Computed values

Task: estimate the r2SCAN result for Rb2Au3Tl (space group Pmma).
Answer: G 15.2 GPa, Young modulus 39.3 GPa, ν 0.29, crystal density 9.00 g cm⁻³, bulk modulus −V(∂P/∂V) 31.7 GPa and universal anisotropy index (5G_V/GR + KV/KR − 6) 0.67

Q: What does r2SCAN give for YBiMg2O6 (space group R3, No. 146)?
A: The G is 73.7 GPa, the Young modulus is 186 GPa, the ν is 0.26, the crystal density is 6.03 g cm⁻³, the bulk modulus −V(∂P/∂V) is 130 GPa and the universal anisotropy index (5G_V/GR + KV/KR − 6) is 0.14.

Q: What does r2SCAN give for CsNa2BO3 (space group Pmmn, No. 59)?
A: The G is 25.7 GPa, the Young modulus is 66.5 GPa, the ν is 0.29, the crystal density is 3.93 g cm⁻³, the bulk modulus −V(∂P/∂V) is 53.6 GPa and the universal anisotropy index (5G_V/GR + KV/KR − 6) is 1.8.

Q: What does r2SCAN give for NbMnRuAl (space group F-43m, No. 216)?
A: The G is 67.1 GPa, the Young modulus is 177 GPa, the ν is 0.32, the crystal density is 7.75 g cm⁻³, the bulk modulus −V(∂P/∂V) is 162 GPa and the universal anisotropy index (5G_V/GR + KV/KR − 6) is 2.5.

Task: estimate the r2SCAN result for La2Ru3B5 (space group C2, No. 5).
Answer: G 70.3 GPa, Young modulus 184 GPa, ν 0.31, crystal density 7.30 g cm⁻³, bulk modulus −V(∂P/∂V) 156 GPa and universal anisotropy index (5G_V/GR + KV/KR − 6) 0.98

Q: What does r2SCAN give for Sr2PdZrO6 (space group P21/c)?
A: The G is 82.7 GPa, the Young modulus is 213 GPa, the ν is 0.29, the crystal density is 6.02 g cm⁻³, the bulk modulus −V(∂P/∂V) is 170 GPa and the universal anisotropy index (5G_V/GR + KV/KR − 6) is 0.22.

Q: What does r2SCAN+rVV10 give for C4H5O3F3 (space group P-1, No. 2)?
A: The G is 7.7 GPa, the Young modulus is 19.6 GPa, the ν is 0.27, the crystal density is 1.87 g cm⁻³, the bulk modulus −V(∂P/∂V) is 13.1 GPa and the universal anisotropy index (5G_V/GR + KV/KR − 6) is 3.2.

Task: estimate the r2SCAN result for Ca2ScS3 (space group P-3m1, No. 164).
Answer: G 52.4 GPa, Young modulus 127 GPa, ν 0.21, crystal density 2.93 g cm⁻³, bulk modulus −V(∂P/∂V) 74.3 GPa and universal anisotropy index (5G_V/GR + KV/KR − 6) 0.47

Task: estimate the r2SCAN+rVV10 result for Sr5As2OSe (space group Cmc21).
Answer: G 21.6 GPa, Young modulus 55.1 GPa, ν 0.27, crystal density 4.44 g cm⁻³, bulk modulus −V(∂P/∂V) 38.6 GPa and universal anisotropy index (5G_V/GR + KV/KR − 6) 0.85

Task: estimate the r2SCAN result for YSc2Zn9 (space group R-3m, No. 166).
Answer: G 53.9 GPa, Young modulus 135 GPa, ν 0.25, crystal density 6.42 g cm⁻³, bulk modulus −V(∂P/∂V) 91.8 GPa and universal anisotropy index (5G_V/GR + KV/KR − 6) 0.04

Task: estimate the r2SCAN result for Zr6MnIn2 (space group P-62m).
Answer: G 42.2 GPa, Young modulus 109 GPa, ν 0.29, crystal density 6.93 g cm⁻³, bulk modulus −V(∂P/∂V) 88.2 GPa and universal anisotropy index (5G_V/GR + KV/KR − 6) 0.15

Q: What does r2SCAN give for HfZr3CN3 (space group Pm-3m, No. 221)?
A: The G is 175 GPa, the Young modulus is 429 GPa, the ν is 0.23, the crystal density is 8.62 g cm⁻³, the bulk modulus −V(∂P/∂V) is 261 GPa and the universal anisotropy index (5G_V/GR + KV/KR − 6) is 0.15.

Q: What does r2SCAN give for Cr2MnGaN (space group Pmm2, No. 25)?
A: The G is 61.9 GPa, the Young modulus is 156 GPa, the ν is 0.26, the crystal density is 6.43 g cm⁻³, the bulk modulus −V(∂P/∂V) is 110 GPa and the universal anisotropy index (5G_V/GR + KV/KR − 6) is 0.51.

Task: estimate the r2SCAN result for In2SnSiP4 (space group Fmm2, No. 42).
Answer: G 33.3 GPa, Young modulus 84.3 GPa, ν 0.26, crystal density 4.40 g cm⁻³, bulk modulus −V(∂P/∂V) 55.3 GPa and universal anisotropy index (5G_V/GR + KV/KR − 6) 1.2

Task: estimate the r2SCAN+rVV10 result for C26H34Br2N2 (space group P-1, No. 2).
Answer: G 4.7 GPa, Young modulus 12.4 GPa, ν 0.31, crystal density 1.55 g cm⁻³, bulk modulus −V(∂P/∂V) 10.3 GPa and universal anisotropy index (5G_V/GR + KV/KR − 6) 2.3

Q: What does r2SCAN give for Ca3AgIn (space group Cmcm)?
A: The G is 17.4 GPa, the Young modulus is 43.8 GPa, the ν is 0.26, the crystal density is 3.79 g cm⁻³, the bulk modulus −V(∂P/∂V) is 30.1 GPa and the universal anisotropy index (5G_V/GR + KV/KR − 6) is 0.92.

Task: estimate the r2SCAN result for BaCa2Ga2Al3 (space group P63/mmc).
Answer: G 35.6 GPa, Young modulus 85.9 GPa, ν 0.21, crystal density 3.75 g cm⁻³, bulk modulus −V(∂P/∂V) 48.8 GPa and universal anisotropy index (5G_V/GR + KV/KR − 6) 0.01

Q: What does r2SCAN give for Rb2Sc4O7 (space group P-31m, No. 162)?
A: The G is 51.7 GPa, the Young modulus is 134 GPa, the ν is 0.29, the crystal density is 4.05 g cm⁻³, the bulk modulus −V(∂P/∂V) is 107 GPa and the universal anisotropy index (5G_V/GR + KV/KR − 6) is 0.47.

Q: What does r2SCAN give for ScPd2Ga3 (space group P6/mmm, No. 191)?
A: The G is 60.2 GPa, the Young modulus is 156 GPa, the ν is 0.30, the crystal density is 7.85 g cm⁻³, the bulk modulus −V(∂P/∂V) is 128 GPa and the universal anisotropy index (5G_V/GR + KV/KR − 6) is 0.14.

Task: estimate the r2SCAN result for Pb2GdAl3O8 (space group Pn-3m, No. 224).
Answer: G 50.8 GPa, Young modulus 132 GPa, ν 0.30, crystal density 6.08 g cm⁻³, bulk modulus −V(∂P/∂V) 108 GPa and universal anisotropy index (5G_V/GR + KV/KR − 6) 0.63

Task: estimate the r2SCAN result for PrBi2O4I (space group P4/mmm).
Answer: G 36.8 GPa, Young modulus 93.5 GPa, ν 0.27, crystal density 8.00 g cm⁻³, bulk modulus −V(∂P/∂V) 61.6 GPa and universal anisotropy index (5G_V/GR + KV/KR − 6) 1.3

Q: What does r2SCAN give for Sr2RhHfO6 (space group Fm-3m, No. 225)?
A: The G is 95.2 GPa, the Young modulus is 243 GPa, the ν is 0.28, the crystal density is 7.12 g cm⁻³, the bulk modulus −V(∂P/∂V) is 182 GPa and the universal anisotropy index (5G_V/GR + KV/KR − 6) is 0.43.

Task: estimate the r2SCAN result for VW2B4 (space group Immm, No. 71).
Answer: G 220 GPa, Young modulus 538 GPa, ν 0.23, crystal density 11.8 g cm⁻³, bulk modulus −V(∂P/∂V) 325 GPa and universal anisotropy index (5G_V/GR + KV/KR − 6) 0.18

Task: estimate the r2SCAN result for MnAuZn (space group P-62m, No. 189).
Answer: G 38.3 GPa, Young modulus 103 GPa, ν 0.34, crystal density 11 g cm⁻³, bulk modulus −V(∂P/∂V) 106 GPa and universal anisotropy index (5G_V/GR + KV/KR − 6) 0.22